{"compound": "SnAsSe3", "system": "Ga at the Sn position in a sheet, 1 in 6", "method": "HSE", "total magnetization of the cell [μ_B]": 1, "largest local magnetic moment (spin contribution) [μ_B]": 0.216}
{"compound": "α-Si3N4", "system": "Ga at the Si position (site 2 of 2), 1 in 12", "method": "WC", "remark": "doubtful", "total magnetization of the cell [μ_B]": 0.477, "largest local magnetic moment (spin contribution) [μ_B]": 0.072}
{"compound": "MgZn2O3 (magnesium zinc oxide)", "space_group": "P3m1, No. 156", "system": "neutral missing Zn atom (site 2 of 4), 36-atom cell", "method": "GGA-PBEsol", "remark": "doubtful: the moment doesn't fit the electron count, so bands are partly filled on this k-mesh", "total magnetization of the cell [μ_B]": 1.75, "largest local magnetic moment (spin contribution) [μ_B]": 0.397}
{"compound": "In4Se3S", "space_group": "P3m1, No. 156", "system": "Bi at the Se position (site 2 of 3), 8.33% Bi", "method": "DFT-LDA", "remark": "doubtful: the moment doesn't fit the electron count, so bands are partly filled on this k-mesh", "total magnetization of the cell [μ_B]": 0.552, "largest local magnetic moment (spin contribution) [μ_B]": 0.307}
{"compound": "HfSi3O8", "space_group": "C2/m, No. 12", "system": "N at the O position (site 1 of 3), 12.5% N", "method": "GGA-PBEsol", "total magnetization of the cell [μ_B]": 1, "largest local magnetic moment (spin contribution) [μ_B]": 0.617}
{"compound": "ScSi2TaO8", "space_group": "I-4m2, No. 119", "system": "Sb at the Si position (site 1 of 2), 1 in 6", "method": "HSE", "remark": "doubtful", "total magnetization of the cell [μ_B]": 0.500, "largest local magnetic moment (spin contribution) [μ_B]": 0.118}
{"compound": "Sn2Ge3SiN8", "space_group": "Cm, No. 8", "system": "neutral missing Sn atom (4-fold site), 28-atom cell", "method": "GGA-PBEsol", "total magnetization of the cell [μ_B]": 3.986, "largest local magnetic moment (spin contribution) [μ_B]": 0.589}
{"compound": "MoSe2 (molybdenum selenide)", "system": "vanadium at the Mo position in a sheet, 25% V", "method": "GGA-PBE", "remark": "doubtful: the moment doesn't fit the electron count, so bands are partly filled on this k-mesh", "total magnetization of the cell [μ_B]": 0.523, "largest local magnetic moment (spin contribution) [μ_B]": 0.277}
{"compound": "VOF", "space_group": "R-3m, No. 166", "system": "Ti at the vanadium position, 1 in 8", "method": "PBEsol+U", "total magnetization of the cell [μ_B]": 15, "largest local magnetic moment (spin contribution) [μ_B]": 1.975}
{"compound": "Cd3ZnS4 (cadmium zinc sulfide)", "space_group": "P3m1, No. 156", "system": "neutral missing Cd atom (site 1 of 3), 32-atom cell", "method": "revPBE", "remark": "doubtful: the moment doesn't fit the electron count, so bands are partly filled on this k-mesh", "total magnetization of the cell [μ_B]": 0.930, "largest local magnetic moment (spin contribution) [μ_B]": 0.117}
{"compound": "LiAuS (lithium gold sulfide)", "space_group": "Fddd, No. 70", "system": "Cd at the Li position, 1 in 8", "method": "r2SCAN+D4", "remark": "doubtful: the moment doesn't fit the electron count, so bands are partly filled on this k-mesh", "total magnetization of the cell [μ_B]": 0.778, "largest local magnetic moment (spin contribution) [μ_B]": 0.130}
{"compound": "H2MnO2", "space_group": "C2/m", "system": "Co substituting for Mn, 1 in 6", "method": "LAK", "total magnetization of the cell [μ_B]": 2, "largest local magnetic moment (spin contribution) [μ_B]": 4.553}
{"compound": "SnSiO4", "space_group": "P-421m, No. 113", "system": "neutral missing Si atom, 24-atom cell", "method": "PBEsol+D3", "total magnetization of the cell [μ_B]": 3.969, "largest local magnetic moment (spin contribution) [μ_B]": 0.575}
{"compound": "MgHgZn2S4 (magnesium mercury zinc sulfide)", "space_group": "P3m1, No. 156", "system": "N at the S position (next to 1 Hg and 3 Zn), 6.25% N", "method": "GGA-PBEsol", "remark": "doubtful: the moment doesn't fit the electron count, so bands are partly filled on this k-mesh", "total magnetization of the cell [μ_B]": 0.554, "largest local magnetic moment (spin contribution) [μ_B]": 0.064}
{"compound": "Al2S3", "space_group": "Cc", "system": "I substituting for S (site 3 of 3), 1 in 18", "method": "GGA-PBE", "total magnetization of the cell [μ_B]": 1, "largest local magnetic moment (spin contribution) [μ_B]": 0.173}
{"compound": "LaLuTa2O8 (lanthanum lutetium tantalum oxide)", "space_group": "C2, No. 5", "system": "Hf at the Ta position (site 1 of 2), 1 in 4", "method": "r²SCAN", "total magnetization of the cell [μ_B]": 1, "largest local magnetic moment (spin contribution) [μ_B]": 0.204}
{"compound": "B3N2P", "space_group": "Cm, No. 8", "system": "neutral missing P atom (site 2 of 2), 36-atom cell", "method": "GGA-PBE", "total magnetization of the cell [μ_B]": 0.999, "largest local magnetic moment (spin contribution) [μ_B]": 0.174}
{"compound": "InAlP2 (indium aluminum phosphide)", "space_group": "P3m1, No. 156", "system": "neutral missing Al atom (site 1 of 2), 32-atom cell", "method": "DFT-LDA", "remark": "doubtful: the moment doesn't fit the electron count, so bands are partly filled on this k-mesh", "total magnetization of the cell [μ_B]": 1.223, "largest local magnetic moment (spin contribution) [μ_B]": 0.434}
{"compound": "Li2TaNbO6", "space_group": "R3", "system": "neutral F interstitial, 40-atom cell", "method": "GGA-PBEsol", "total magnetization of the cell [μ_B]": 1, "largest local magnetic moment (spin contribution) [μ_B]": 0.158}
{"compound": "BiFe2AlO6 (bismuth iron aluminum oxide)", "space_group": "R3, No. 146", "system": "neutral missing Bi atom, 40-atom cell", "method": "AM05", "total magnetization of the cell [μ_B]": 3, "largest local magnetic moment (spin contribution) [μ_B]": 3.728}
{"compound": "Ca2Mn3O8 (calcium manganese oxide)", "space_group": "C2/m, No. 12", "system": "Cr at the Mn position (site 2 of 2), 1 in 6", "method": "GGA-PBEsol", "total magnetization of the cell [μ_B]": 17, "largest local magnetic moment (spin contribution) [μ_B]": 2.430}
{"compound": "CuCrSnS4 (copper chromium tin sulfide)", "space_group": "Imma, No. 74", "system": "Ga at the Sn position, 1 in 4", "method": "HSE", "remark": "doubtful", "total magnetization of the cell [μ_B]": 0.000, "largest local magnetic moment (spin contribution) [μ_B]": 2.980}
{"compound": "tetragonal rutile SnO2", "system": "neutral missing Sn atom, 24-atom cell", "method": "GGA-PBEsol", "remark": "doubtful: the moment doesn't fit the electron count, so bands are partly filled on this k-mesh", "total magnetization of the cell [μ_B]": 2.679, "largest local magnetic moment (spin contribution) [μ_B]": 0.385}
{"compound": "matlockite-type BaFCl", "space_group": "P4/nmm", "system": "O substituting for F, 25% O", "method": "PBEsol+D3(BJ)", "total magnetization of the cell [μ_B]": 1, "largest local magnetic moment (spin contribution) [μ_B]": 0.773}